DFT results

r2SCAN meta-GGA gives Ca substituting for Ta in M-YTaO4 (space group C2/c) (1 in 4) (remark: doubtful) a largest on-site spin moment of 0.669 Bohr magnetons.
MACE-MPA-0 (machine-learned potential) predicts that a neutral palladium monovacancy in La<sub>4</sub>RhPd (space group P4/mcc, #124) (24-atom cell, from the pure elements) has a formation enthalpy of 1.8 eV.
HSE06 hybrid DFT gives MgTe<sub>2</sub>(010) (space group Pnnm, #58) (17.6 Å film) a calculated lowest direct band-gap energy E<sub>dir</sub> of 1.418 eV.
DFT (PBEsol) gives Pd2Ga2Al (space group P-3m1) a density of states within about 0.2 eV of the Fermi energy of 0.241 states/eV per atom.
EAM (force field) predicts that Ta4W5 (space group P-3m1) has a single-crystal elastic constant C44 of 101.9 GPa, a polycrystalline Poisson's ratio ν (Hill average) of 0.307, a polycrystalline longitudinal elastic wave velocity v<sub>l</sub> of 4.665 km s⁻¹, a speed of sound (shear waves, polycrystal) of 2.460 km s⁻¹ and a Debye temperature from elastic constants of 320.4 K.
HSE12 gives In<sub>5</sub>As<sub>2</sub>Sb<sub>3</sub>(010) (space group Cm, #8) (6.7 Å film) an ionization energy of 5.2 eV.
WC gives a gold atom occupying a nickel lattice site in NiAl<sub>2</sub>O<sub>4</sub> (space group I4<sub>1</sub>/amd, #141) (1 in 4) (remark: doubtful: it includes the strain energy of another functional's geometry) a ΔE<sub>sub</sub> of 2.9 eV.
DFT (PBEsol) predicts that the (010) surface of TiMo11 (space group Cmmm) (13.2 Å film) has a density of states within about 0.2 eV of the Fermi energy of 0.687 states/eV per atom.
optB88-vdW gives TiIrRhAl (space group Imm2, #44) a density of states within about 0.4 eV of the Fermi energy of 0.372 states/eV per atom.
HSE06 hybrid DFT predicts that Ca<sub>2</sub>AlGeAs(010) (space group P2<sub>1</sub>/m, #11) (4.2 Å film) has a calculated band gap of 0.8 eV.
r2SCAN+SOC predicts that YbCuSb (space group P6<sub>3</sub>/mmc, #194) (remark: doubtful) has a density of states within about 0.4 eV of the Fermi energy of 3.513 states/eV per atom.
GAM gives a cadmium atom occupying a zinc lattice site in YHfZn<sub>2</sub> (space group P4/mmm, #123) (1 in 16) a density of states within about 0.4 eV of the Fermi energy of 0.692 states/eV per atom.
r2SCAN+D3(BJ) gives MgCdZn<sub>2</sub>Se<sub>4</sub> (space group P3m1, #156) a calculated width of the largest electronic gap close to E<sub>F</sub> of 1.675 eV and a calculated gap between the highest occupied and lowest unoccupied levels of 1.675 eV.
r2SCAN meta-GGA predicts that Ni substituting for Cu in YbPdCu4 (space group F-43m) (1 in 16) has a ΔE<sub>sub</sub> of 0.0 eV.
r2SCAN+D3(BJ)-ATM gives an ultrathin sheet of Nb<sub>2</sub>WMo<sub>2</sub>S<sub>10</sub> (space group Cm, #8) (2 layers) a cleaving energy of 0.4 J m-2.
r2SCAN meta-GGA predicts that Zr<sub>2</sub>FeIn(110) (space group P4/mmm, #123) (6.7 Å film) (remark: doubtful) has a magnetic moment per atom of 0.2 μB/atom.